First-principles data

- hexagonal Ru in P6₃/mmc, interstitial-substitutional N-P pair (P on the Ru site), 96-atom host supercell, defects separated by 1.67 Å, no host atom adjacent to both, 3 ruthenium atoms next to the nitrogen: RPBE on rescaled r2SCAN geometries (remark: not checked against measurements; the interaction reaches far, so further shells and periodic images may matter) binding energy (positive if they attract) 1.082 eV
- AlN, pair made of scandium incorporated on the aluminum sublattice and silicon incorporated on the aluminum sublattice, charge 0, spin 1/2, about C1 symmetry, nucleus: Sc with 4 N at 2.05 to 2.13 Å, part of the defect and with the most spin: r2SCAN on HSE06 geometries (remark: not checked against measurements) quadrupole coupling eQVzz/h of ⁴⁵Sc -20.1 MHz
- 2H-WS2 in P63/mmc, C on S's site next to Mo on W's site, 2H polytype, at the measured lattice, charge 0, Cs symmetry, local vibrational mode: the 2nd highest of 5: r2SCAN harmonic wavenumber 646 cm-1, harmonic wavenumber (¹³C in place of ¹²C at the defect's C) 623 cm-1
- MgAl2O4 spinel in Fd-3m, Ta on Mg's site: HSE06 (remark: spin-orbit coupling matters here, and is left out; less sure for a partly filled d or f shell; a charge may not be stable; the host's gap may be too narrow) transition level above valence band (-1/-2) 7.13 eV, transition level below conduction band (-1/-2) 0.05 eV
- hafnon (HfO₄Si), manganese incorporated on the hafnium sublattice, charge +2, spin 5/2, about Cs symmetry, nucleus: Si with 4 O at 1.60 to 1.66 Å, 2.64 Å from the atom with the most spin: HSE06 (remark: the isotropic part lacks core polarization) principal ²⁹Si hyperfine value (smallest in size) -3.04 MHz, principal ²⁹Si hyperfine value (middle in size) -3.23 MHz, principal ²⁹Si hyperfine value (largest in size) -5.20 MHz
- quartz (O₂Si) in P3₂21, pair made of boron incorporated on the silicon sublattice and a potassium interstitial, net charge 0 e: r2SCAN (remark: such values missed their lab check) initial-state O 1s binding-energy shift from the perfect crystal (one atom 3.0 Å from the defect's centre) 0.31 eV, initial-state O 1s binding-energy shift from the perfect crystal (one atom 3.2 Å from the defect's centre) 0.44 eV, initial-state Si 2p binding-energy shift from the perfect crystal (one atom 3.3 Å from the defect's centre) -0.31 eV, initial-state O 1s binding-energy shift from the perfect crystal (one atom 3.3 Å from the defect's centre) 0.48 eV, initial-state O 1s binding-energy shift from the perfect crystal (one atom 3.7 Å from the defect's centre) 0.58 eV, initial-state Si 2p binding-energy shift from the perfect crystal (one atom 3.9 Å from the defect's centre) -0.50 eV
- step SiCl₄* → SiCl₃* + Cl* on F-precovered CsCl-type RuSi(110) (Ru/Si termination, 12.3 F nm⁻²), cell cross-section 0.97 nm^2: RPBE//rev-vdW-DF2 (remark: the layer has a lower arrangement that the search missed; the surface itself rearranges; counts from the reactant's rearranged layer; the top may be too high, as its layer is in a higher form than the reactant's; may include a further rebuilding of the surface; only an estimate, as no saddle converged; DFT didn't follow the whole path) energy of the transition state relative to the gas-phase reactant 5.50 eV
- hydroxylated monoclinic ZrO2(-111), with 4.5 bridging OH per nm², surface O atom (bonded to 3 Zr, and to C of the adsorbate; 1.2 Å below the adsorbate-free surface's top heavy atom) beside intact adsorbed CO2, coverage 0.75 per nm²: PBEsol ΔSCF on r2SCAN+rVV10 geometries (remark: its lab check passed, but had no case like this; a bond of the surface opens) core-level O 1s binding energy (from the vacuum level of the adsorbate-free surface, calibrated to one measured line) 536.82 eV, core-level O 1s binding-energy shift (relative to the substrate's own line) 1.99 eV
- C in Fd-3m, B on C's site next to Sn on C's site, charge 0, spin 1/2, about C3v symmetry, nucleus: C with 4 C at 1.52 to 1.55 Å, 5.47 Å from the atom with the most spin, mean of 3 alike: PBEsol on HSE06 geometries isotropic ¹³C hyperfine coupling a 3.87 MHz, axial ¹³C hyperfine coupling b (A∥ = a + 2b) 0.91 MHz, net spin on the atom (in its Voronoi cell) 0.006 electrons
- the gas-phase dissociative ionization e⁻ + MgCp(SiMe3) → Mg(SiMe3) + Cp⁺ + 2 e⁻: ωB97M-V//ωB97X-D3(BJ) (remark: not checked against measurements) thermochemical threshold energy at 0 K 11.99 eV
- Nb substituting for Rh at the Σ5 (310)[001] symmetric tilt grain boundary in CsCl-type RhAl, one solute atom per 0.84 nm²: PBEsol (remark: not checked against measurements) Rice-Wang change in the work of separation per solute atom (negative if embrittling) (solute left where the cleavage finds it) 0.93 eV
- gaseous TiPh(OMe)3, name: trimethoxo(phenyl)titanium: B2GP-PLYP-D3(BJ)//ωB97X-D3(BJ) (remark: not checked against measurements) vertical ionization energy 8.53 eV, adiabatic ionization energy 7.75 eV, adiabatic electron affinity 0.42 eV, anion vertical detachment energy 1.09 eV